DFT results

We ran hybrid DFT (HSE06) on the (110) surface of CaAu3Sn3 (P21/m) (8.0 Å film) and found that its calculated band gap is 0.0 eV.
When the (0001) surface of Pd3AuSb8 (R-3) (7.5 Å film) is calculated with optB88-vdW, the density of states within about 0.2 eV of the Fermi level is 0.618 states/eV per atom.
In experiments on bulk SiC (cubic, F-43m), the smallest direct gap is 6.0 eV (300 K). When a sheet of SiC (R3m) (3 layers) is calculated with hybrid DFT (HSE06), the calculated smallest direct gap is 2.659 eV and the hole mass (harmonic mean over directions) is 0.976 m_e.
When Mg(Sb) in LiCu2SbSe4 (I-42m, #121) (substituted fraction x = 1/4) is calculated with BEEF-vdW (remark: doubtful: it includes the strain energy of another functional's geometry), the substitution energy is -0.9 eV.